Within DFT-r2SCAN, monoclinic Ir₄Si₅ [P2₁/m, no. 11] is found to have a λ⟨ω²⟩ (r2SCAN) of 171 meV² and an Allen-Dynes logarithmic average frequency ωln calculated with the r2SCAN functional of 14.6 meV. Within DFT-r2SCAN, cubic DyMnNi₄ [F4̄3m, no. 216] (remark: 4f moments left out) is found to have a maximum on-site magnetic moment of 4.13 μ_B, a saturation magnetization of 0.81 T, a spin polarization ratio at the Fermi energy (absolute value) of 72 % and a magnetic energy difference ΔE = E_other − EFM (lowest-energy other order) of 31 meV per magnetic atom. Within vdW-DF-cx, trigonal Ti₂NS₂ [P3̄m1, no. 164] is found to have a magnetic moment per atom of 0.00 μB/atom. Within DFT-HSE06, hexagonal KNbS₂ [P6̄m2, no. 187] is found to have a calculated Eg of 1.36 eV. tetragonal ordered Mg₀.₅Zn₀.₅O [P4/nmm, no. 129] was studied in DFT-HSE06, where its calculated Eg equals 3.88 eV. In experiments on Mg0.5Zn0.5O (alloy), the band gap is 4.5 eV (film, metastable solid solution). Within r2SCAN+U, hexagonal Cu₃Co₂GaO₆ [P6₃/mcm, no. 193] is found to have an incompressibility of 190 GPa. Fe8Al [I4/mmm] was studied in DFT-r2SCAN, where its mean atomic volume equals 11.9 Å³/atom. CdBe3Te4 [I-42m] (carriers: holes) was studied in a thermal average over PBEsol's bands (fitted to HSE06's, with spin-orbit coupling), where its hole conductivity effective mass (HSE06 bands) equals 0.396 mₑ. Within r2SCAN, for one domain at 0 K, Na2CaMg3Al2S8 [P1] is found to have an absolute c-axis piezoelectric strain coefficient d33 of 33.6 pC/N. monoclinic ordered CdIn₃SnAs₀.₅P₄.₅ [P2, no. 3] was studied in DFT-HSE06, where its calculated Eg equals 1.08 eV. Within anisotropic Eliashberg theory in r2SCAN, orthorhombic Ti₂NbC₂N [Immm, no. 71] (spin-orbit: if heavy) is found to have an anisotropic Eliashberg Tc with the r2SCAN functional (incl. SOC correction, if any) of 3.3 K. AlSi2C2N [P3m1] was studied in DD-r2SCANH, where its calculated Eg equals 2.25 eV. cubic BeAlB [F4̄3m, no. 216] was studied in DFT-r2SCAN, where its mass density equals 2.56 g/cm3, its energy above the lowest-energy combination of other phases equals -31 meV atom⁻¹ and its cohesive energy (E_coh) equals 4.61 eV per atom. trigonal Na₂CrO₂ [P3̄m1, no. 164] was studied in DFT-r2SCAN, where its incompressibility equals 66 GPa. Within r2SCAN+rVV10, tetragonal Ca₂LuSnN [P4/mmm, no. 123] is found to have an E_f of -1.18 eV per atom. Within r2SCAN+U, tetragonal Mg₄VO₅ [I4/m, no. 87] (temperature: 300, grain: 20) (remark: without scattering by spins) is found to have a largest eigenvalue of κ_lat (r2SCAN+U, phonon BTE, T = 300 K) of 34.03 W/mK, a r2SCAN+U BTE mean phonon thermal conductivity at 300 K neglecting phonon-isotope scattering of 35.02 W/mK, a lattice thermal conductivity along the a axis at 300 K from the Boltzmann transport equation with r2SCAN+U of 32.95 W/mK, a b-axis κL at 300 K from the phonon BTE with r2SCAN+U of 32.95 W/mK and a κph ∥ c (300 K, BTE, r2SCAN with Hubbard U) of 34.03 W/mK.